* Bi1 Cu1 Se2 (Pnma, #62): r2SCAN ΔEf -0.31 eV/atom; vs experimental value: Bi1 Cu1 Se2 (phase not stated): formation enthalpy -105.9 kJ/mol, or -0.2744 eV/atom (298 K, EMF)
* Ga4 In1 Te7 (Pmn21, #31): HSE06 (remark: doubtful: the run may have ended in a false, metastable or unconverged electronic or spin state) ΔEf -0.36 eV/atom
* V2RhPd2 (I4/mmm): MACE-MPA-0 (machine-learned potential) ΔEf -0.31 eV/atom
* Fe5 Mn1 Ni3 Pd1 (P4mm, #99): r2SCAN ΔEf -0.05 eV/atom
* Nb2 Si1 (I4/mcm, #140): r2SCAN ΔEf -0.63 eV/atom
* Hf4 S3 Si4 Te1 (I4mm, #107): PBEsol ΔEf -1.09 eV/atom
* Br6 Ge2 Sr1 (C2/m, #12): r2SCAN+rVV10 ΔEf -1.34 eV/atom
* N2 Sc1 Y1 (R-3m, #166): LDA (remark: doubtful: it includes the strain energy of another functional's geometry) ΔEf -2.22 eV/atom